{"formula": "ordered Rb0.5Li0.5Au", "sg": "#123", "case": "pressure: 4 GPa", "xc": "DFT (PBEsol)", "volume change [%]": -9.992}
{"formula": "Na2Bi2SO3", "sg": "#44", "case": "pressure: 2 GPa", "xc": "DFT (PBE)", "volume change [%]": -4.898}
{"formula": "CaMgOS", "sg": "R3m", "case": "at 7.5 GPa", "xc": "DFT (PBEsol)", "volume change [%]": -7.115}
{"formula": "SnC", "sg": "P63mc", "case": "at 16 GPa", "xc": "DFT (PBEsol)", "volume change [%]": -9.056}